Calculated properties

Calculations on a single indium atom on the (100) face of copper with r2SCAN+rVV10 (remark: this method missed its lab check on barriers) yield a hopping barrier along the easiest diffusion direction of 0.276 eV and an exchange diffusion barrier with a surface atom of 0.905 eV. With rev-vdW-DF2, we obtain for a single Pb adatom on bare α-Al2O3(0001) (remark: the same calculation in r2SCAN+rVV10 missed its lab check on barriers) a hopping barrier along the easiest diffusion direction of 0.271 eV. With r2SCAN+rVV10, we obtain for a single indium atom on the (100) face of silver (remark: this method missed its lab check on barriers) a hopping barrier along the easiest diffusion direction of 0.338 eV and an exchange diffusion barrier with a surface atom of 0.598 eV. Calculations on a single Cu adatom on two layers of pseudomorphic Ni on Ru(0001) with r2SCAN+rVV10 (remark: not checked against measurements; a lower route may have been missed; a lower site may have been missed; the adatom is metastable, as it's lower once it enters or rearranges the surface; it's partly embedded in the top layer; the added element's arrangement is assumed) yield a hopping barrier along the easiest diffusion direction of 0.194 eV and an exchange diffusion barrier with a surface atom of 0.190 eV.